1. S6 Se2 Sn3 Zr1 in C2/m: AK13 (remark: doubtful) m_h* (harmonic average over directions) 1.057 mₑ
2. Bi1 Ga1 O6 Zn2 in R3: DFT-PBEsol (remark: doubtful: the gap is so narrow that the bands may be inverted) m_h* (harmonic average over directions) 2.278 mₑ
3. B1 In4 P3 Sb2 in Cm: DFT (r2SCAN) (remark: doubtful: the gap is so narrow that the bands may be inverted) m_h* (harmonic average over directions) 0.089 mₑ
4. Ca2 La1 O6 Ta1 in R-3: GAM m_h* (harmonic average over directions) 3.182 mₑ
5. Al1 S6 Sb2 Sc1 in R3m: rVV10 m_h* (harmonic average over directions) 0.828 mₑ
6. H2 I1 Lu1 in R-3m: optB88-vdW m_h* (harmonic average over directions) 0.333 mₑ
7. Rb4Au4Se2TeS in Imm2: DFT (r2SCAN) m_h* (harmonic average over directions) 0.790 mₑ, ω_max(Γ) of the simulation cell 321.3 cm-1, Rb₂Au₂SeTe–Rb₂Au₂SeS mixing energy (Amm2 endmembers as reference) 1.965 meV per atom
8. Li1 Na3 Se2 in P-4m2: DFT-PBEsol m_h* (harmonic average over directions) 0.720 mₑ, VRH shear modulus G 13.59 GPa, modulus of elasticity (Hill average) 34.95 GPa, elastic constant C11 46.56 GPa, elastic constant C12 19.20 GPa
9. As2 Cs3 Li3 in R-3m: SCAN+rVV10 m_h* (harmonic average over directions) 1.927 mₑ
10. Ag1 F4 Sc1 in P4/mmm: rev-vdW-DF2 (remark: doubtful) m_h* (harmonic average over directions) 4.510 mₑ
11. Cl4 Li1 Mg1 Rb1 in I4mm: DFT (r2SCAN) m_h* (harmonic average over directions) 1.236 mₑ
12. Na2LiAu3C6 in R32: DFT (LDA) m_h* (harmonic average over directions) 0.917 mₑ
13. Hg1 K1 Li1 S2 in I-4m2: TASK m_h* (harmonic average over directions) 0.711 mₑ
14. Mg1 N2 Sb2 Sr5 in I4/mmm: DFT (r2SCAN) m_h* (harmonic average over directions) 0.200 mₑ
15. Ba2 In2 O5 in P4/mmm: DFT (r2SCAN) (remark: doubtful) m_h* (harmonic average over directions) 0.827 mₑ
16. Li3 P1 S1 Se3 in Cm: DFT-PBEsol m_h* (harmonic average over directions) 0.968 mₑ, VRH shear modulus G 9.37 GPa, modulus of elasticity (Hill average) 25.43 GPa, Poisson's ratio (Voigt–Reuss–Hill average) 0.357, v_L (polycrystal) 3.695 km s⁻¹